Computed values

Task: estimate the DFT-r2SCAN result for the (110) surface of ZrCu4Ag (space group F-43m) (ending in half a plane of Cu over ZrCu2Ag).
Answer: tensile surface stress averaged over directions 1.8 N/m

Q: What does DFT-r2SCAN give for AgMgCa(001) surface (space group Pnma, orthorhombic) (top layer Mg, then Ag)?
A: The tensile surface stress averaged over directions is 0.3 N/m.

Q: What does DFT-r2SCAN give for monoclinic Ga2Se3(010) surface (top layer a half layer of Ga2Se2, then GaSe)?
A: The tensile surface stress averaged over directions is 0.0 N/m.

Q: What does r2SCAN+rVV10 give for inverse perovskite InLa3O(110) surface (top layer a half layer of La, then LaInO)?
A: The tensile surface stress averaged over directions is 0.5 N/m.